{"compound": "As dangling bond with one As, one Ga and one In back-bond near the Al2O3/As-terminated In0.5Ga0.5As(001) interface", "system": "1.4 Å into the In0.5Ga0.5As from interface 2, the lower As-terminated (001) face of In0.5Ga0.5As against Al2O3, total charge 0, reaction: among the atoms of As• + H2O, a step that breaks O-H and forms As-H", "method": "r2SCAN meta-GGA", "remark": "one path at one site in one model; a more direct path may be much lower; the reactants have a lower arrangement; only H's modes are counted; not checked against measurements", "ZPE correction to the forward barrier (H) [eV]": -0.161, "ZPE correction to E_a,fwd with D in place of H [eV]": -0.114, "zero-point energy correction to the reverse barrier for hydrogen [eV]": -0.075, "change in reverse barrier height due to zero-point energy, D case [eV]": -0.053, "reaction-energy shift from zero-point motion for ¹H [eV]": -0.086, "difference in zero-point energy between products and reactants, with deuterium [eV]": -0.061}
{"compound": "N dangling bond (backed by two Si) near the interface of nitrided SiO2 on Si0.75Ge0.25(110) strained to Si", "system": "0.3 Å into the amorphous SiO2 from interface 2, total charge +1, reaction: N-H → bare N + H in a nearby bond", "method": "r2SCAN meta-GGA", "remark": "one path at one site in one model; the atom ends bonded to another, not bare; the bonds that change differ from those named; a carrier stays in the bands, so the reacting atoms have another charge; only H's modes are counted; not checked against measurements", "ZPE correction to the forward barrier (H) [eV]": -0.171, "ZPE correction to E_a,fwd with D in place of H [eV]": -0.121, "zero-point energy correction to the reverse barrier for hydrogen [eV]": -0.081, "change in reverse barrier height due to zero-point energy, D case [eV]": -0.057, "reaction-energy shift from zero-point motion for ¹H [eV]": -0.090, "difference in zero-point energy between products and reactants, with deuterium [eV]": -0.063}
{"compound": "Ge dangling bond bonded to two Si atoms and one Ge atom near the interface between SiO2 and fully relaxed Si0.5Ge0.5(001)", "system": "0.9 Å into the Si0.5Ge0.5 from interface 1, total charge +1, reaction: Ge-H + H on an anion → bare Ge + H2", "method": "r2SCAN meta-GGA", "remark": "one path at one site in one model; the reactants have a lower arrangement; only H's modes are counted; the same calculation in HSE06 missed its lab check", "ZPE correction to the forward barrier (H) [eV]": -0.146, "ZPE correction to E_a,fwd with D in place of H [eV]": -0.103, "zero-point energy correction to the reverse barrier for hydrogen [eV]": 0.003, "change in reverse barrier height due to zero-point energy, D case [eV]": 0.002, "reaction-energy shift from zero-point motion for ¹H [eV]": -0.149, "difference in zero-point energy between products and reactants, with deuterium [eV]": -0.105}
{"compound": "near-interface Si dangling bond with three C neighbours in SiO2 on the polar 4H-SiC surfaces", "system": "0.8 Å into the 4H-SiC from interface 1, the Si face, (0001), of 4H-SiC against SiO2, total charge 0, reaction: Si• + NH3 → Si-NH2 + H", "method": "r2SCAN meta-GGA", "remark": "one path at one site in one model; an end point may not be fully relaxed; more than one step, with one saddle converged; the path dips below its start; only H's modes are counted; not checked against measurements", "ZPE correction to the forward barrier (H) [eV]": -0.195, "ZPE correction to E_a,fwd with D in place of H [eV]": -0.138, "zero-point energy correction to the reverse barrier for hydrogen [eV]": 0.015, "change in reverse barrier height due to zero-point energy, D case [eV]": 0.011, "reaction-energy shift from zero-point motion for ¹H [eV]": -0.210, "difference in zero-point energy between products and reactants, with deuterium [eV]": -0.149}
{"compound": "a regular Si-O bond near the interface of SiO2 on the polar faces of Al0.25Ga0.75N", "system": "1.6 Å into the amorphous SiO2 from interface 1, the metal face, (0001), of Al0.25Ga0.75N against SiO2, total charge 0, reaction: Si-O + H2 → Si-H + H-O", "method": "r2SCAN meta-GGA", "remark": "one path at one site in one model; may include a change elsewhere in the stack; only H's modes are counted, with one too many at the saddle; not checked against measurements", "ZPE correction to the forward barrier (H) [eV]": 0.079, "ZPE correction to E_a,fwd with D in place of H [eV]": 0.056, "zero-point energy correction to the reverse barrier for hydrogen [eV]": -0.075, "change in reverse barrier height due to zero-point energy, D case [eV]": -0.053, "reaction-energy shift from zero-point motion for ¹H [eV]": 0.155, "difference in zero-point energy between products and reactants, with deuterium [eV]": 0.109}
{"compound": "an O vacancy near the interface of amorphous Al2O3 on amorphous In3GaZn2O8", "system": "2.2 Å into the amorphous Al2O3 from interface 1, total charge +1, reaction: H in the O vacancy → the vacancy + H on a nearby anion", "method": "r2SCAN meta-GGA", "remark": "one path at one site in one model; an end point may not be fully relaxed; more than one step, with one saddle converged; the path dips below its start; the reactants have a lower arrangement; the products have a lower arrangement; only H's modes are counted; not checked against measurements", "ZPE correction to the forward barrier (H) [eV]": -0.070, "ZPE correction to E_a,fwd with D in place of H [eV]": -0.049, "zero-point energy correction to the reverse barrier for hydrogen [eV]": -0.178, "change in reverse barrier height due to zero-point energy, D case [eV]": -0.126, "reaction-energy shift from zero-point motion for ¹H [eV]": 0.108, "difference in zero-point energy between products and reactants, with deuterium [eV]": 0.077}
{"compound": "a Ge dangling bond (backed by two Ge and one O) near the interface of GeO2 on Ge(001)", "system": "0.9 Å into the Ge from interface 1, total charge 0, reaction: Ge-H → H in one of that atom's back bonds", "method": "r2SCAN meta-GGA", "remark": "one path at one site in one model; only H's modes are counted; not checked against measurements", "ZPE correction to the forward barrier (H) [eV]": -0.052, "ZPE correction to E_a,fwd with D in place of H [eV]": -0.037, "zero-point energy correction to the reverse barrier for hydrogen [eV]": -0.020, "change in reverse barrier height due to zero-point energy, D case [eV]": -0.014, "reaction-energy shift from zero-point motion for ¹H [eV]": -0.032, "difference in zero-point energy between products and reactants, with deuterium [eV]": -0.023}
{"compound": "missing O atom near the interface of amorphous HfO2 with amorphous In2O3", "system": "0.7 Å into the amorphous HfO2 from interface 2, total charge 0, reaction: the O vacancy + H2 → 2 H on its cations", "method": "r2SCAN meta-GGA", "remark": "one path at one site in one model; the H2 is bound to the site; more than one step, with one saddle converged; only H's modes are counted; not checked against measurements", "ZPE correction to the forward barrier (H) [eV]": -0.122, "ZPE correction to E_a,fwd with D in place of H [eV]": -0.086, "zero-point energy correction to the reverse barrier for hydrogen [eV]": -0.080, "change in reverse barrier height due to zero-point energy, D case [eV]": -0.056, "reaction-energy shift from zero-point motion for ¹H [eV]": -0.042, "difference in zero-point energy between products and reactants, with deuterium [eV]": -0.030}
{"compound": "missing O atom near the interface of amorphous HfO2 with amorphous InGaZnO4", "system": "0.7 Å into the amorphous HfO2 from interface 2, total charge +1, reaction: H in the O vacancy → the vacancy + H on a nearby anion", "method": "r2SCAN meta-GGA", "remark": "one path at one site in one model; only H's modes are counted; not checked against measurements", "ZPE correction to the forward barrier (H) [eV]": -0.060, "ZPE correction to E_a,fwd with D in place of H [eV]": -0.043, "zero-point energy correction to the reverse barrier for hydrogen [eV]": -0.162, "change in reverse barrier height due to zero-point energy, D case [eV]": -0.115, "reaction-energy shift from zero-point motion for ¹H [eV]": 0.102, "difference in zero-point energy between products and reactants, with deuterium [eV]": 0.072}
{"compound": "O vacancy near the interface of amorphous Al2O3 on single-layer MoS2", "system": "1.5 Å into the amorphous Al2O3 from interface 1, total charge 0, reaction: the O vacancy + H2 → 2 H on its cations", "method": "r²SCAN+rVV10", "remark": "one path at one site in one model; an end point may not be fully relaxed; may include a change elsewhere in the stack; more than one step, with one saddle converged; only H's modes are counted, with one too many at the saddle; not checked against measurements", "ZPE correction to the forward barrier (H) [eV]": -0.112, "ZPE correction to E_a,fwd with D in place of H [eV]": -0.079, "zero-point energy correction to the reverse barrier for hydrogen [eV]": -0.144, "change in reverse barrier height due to zero-point energy, D case [eV]": -0.102, "reaction-energy shift from zero-point motion for ¹H [eV]": 0.032, "difference in zero-point energy between products and reactants, with deuterium [eV]": 0.023}
{"compound": "O_3≡Si• center near the Si(001)/nitrided SiO2 interface", "system": "5.8 Å into the amorphous SiO2 from interface 1, total charge 0, reaction: Si-H → bare Si + H on a nearby anion", "method": "r2SCAN meta-GGA", "remark": "one path at one site in one model; only H's modes are counted; the same calculation in HSE06 missed its lab check", "ZPE correction to the forward barrier (H) [eV]": -0.096, "ZPE correction to E_a,fwd with D in place of H [eV]": -0.068, "zero-point energy correction to the reverse barrier for hydrogen [eV]": -0.151, "change in reverse barrier height due to zero-point energy, D case [eV]": -0.107, "reaction-energy shift from zero-point motion for ¹H [eV]": 0.055, "difference in zero-point energy between products and reactants, with deuterium [eV]": 0.039}
{"compound": "near-interface N vacancy in Al2O3/Al0.25Ga0.75N(0001)", "system": "1.5 Å into the Al0.25Ga0.75N from interface 1, the Ga face, (0001), of Al0.25Ga0.75N against Al2O3, total charge +1, reaction: the N vacancy + H2 → 2 H on its cations", "method": "r2SCAN meta-GGA", "remark": "one path at one site in one model; the H2 is bound to the site; the start is hardly a minimum; only H's modes are counted, with one too many at the saddle; not checked against measurements", "ZPE correction to the forward barrier (H) [eV]": -0.021, "ZPE correction to E_a,fwd with D in place of H [eV]": -0.015, "zero-point energy correction to the reverse barrier for hydrogen [eV]": 0.014, "change in reverse barrier height due to zero-point energy, D case [eV]": 0.010, "reaction-energy shift from zero-point motion for ¹H [eV]": -0.035, "difference in zero-point energy between products and reactants, with deuterium [eV]": -0.025}
{"compound": "regular O site near the interface between amorphous In3GaZn2O8 and amorphous HfO2 on top of it", "system": "2.8 Å into the amorphous In3GaZn2O8 from interface 2, total charge +1, reaction: O-H → H on another O, sought towards the channel's middle", "method": "r2SCAN meta-GGA", "remark": "one path at one site in one model; an end point may not be fully relaxed; the start is hardly a minimum; the products have a lower arrangement; only H's modes are counted, with one too many at the saddle; not checked against measurements", "ZPE correction to the forward barrier (H) [eV]": -0.089, "ZPE correction to E_a,fwd with D in place of H [eV]": -0.063, "zero-point energy correction to the reverse barrier for hydrogen [eV]": -0.115, "change in reverse barrier height due to zero-point energy, D case [eV]": -0.081, "reaction-energy shift from zero-point motion for ¹H [eV]": 0.026, "difference in zero-point energy between products and reactants, with deuterium [eV]": 0.018}
{"compound": "a Si dangling bond (backed by two Si and one O) near the interface of Al2O3 on Si(001)", "system": "0.6 Å into the Si from interface 2, the lower (001) face of Si against Al2O3, total charge 0, reaction: Si• + H2O → Si-OH + H", "method": "r2SCAN meta-GGA", "remark": "one path at one site in one model; a route with other bond changes is lower; the released atom ends up bonded, not free; only H's modes are counted; not checked against measurements", "ZPE correction to the forward barrier (H) [eV]": -0.215, "ZPE correction to E_a,fwd with D in place of H [eV]": -0.152, "zero-point energy correction to the reverse barrier for hydrogen [eV]": -0.118, "change in reverse barrier height due to zero-point energy, D case [eV]": -0.083, "reaction-energy shift from zero-point motion for ¹H [eV]": -0.098, "difference in zero-point energy between products and reactants, with deuterium [eV]": -0.069}
{"compound": "Si dangling bond (Si₂Ge back-bonds) near the interface of HfO2/SiO2 with Si0.75Ge0.25(001) strained to the Si lattice", "system": "0.4 Å into the Si0.75Ge0.25 from interface 1, the upper (001) face of Si0.75Ge0.25 against SiO2, total charge +1, reaction: Si-H → bare Si + H in a nearby bond", "method": "r2SCAN meta-GGA", "remark": "one path at one site in one model; the products have a lower arrangement; only H's modes are counted; the same calculation in HSE06 missed its lab check", "ZPE correction to the forward barrier (H) [eV]": -0.070, "ZPE correction to E_a,fwd with D in place of H [eV]": -0.050, "zero-point energy correction to the reverse barrier for hydrogen [eV]": -0.082, "change in reverse barrier height due to zero-point energy, D case [eV]": -0.058, "reaction-energy shift from zero-point motion for ¹H [eV]": 0.012, "difference in zero-point energy between products and reactants, with deuterium [eV]": 0.008}
{"compound": "a C dangling bond (backed by three C) near the interface of SiO2 on diamond(111)", "system": "0.7 Å into the diamond from interface 1, total charge 0, reaction: C• + H2 → C-H + H", "method": "r2SCAN meta-GGA", "remark": "one path at one site in one model; only H's modes are counted; not checked against measurements", "ZPE correction to the forward barrier (H) [eV]": -0.038, "ZPE correction to E_a,fwd with D in place of H [eV]": -0.027, "zero-point energy correction to the reverse barrier for hydrogen [eV]": -0.055, "change in reverse barrier height due to zero-point energy, D case [eV]": -0.039, "reaction-energy shift from zero-point motion for ¹H [eV]": 0.016, "difference in zero-point energy between products and reactants, with deuterium [eV]": 0.012}